We ran PBEsol on Pt$_5$Cr (Pm) (+2.4% uniaxial strain along [010], other dimensions held) and found that its net magnetization is 0.0 μB/atom.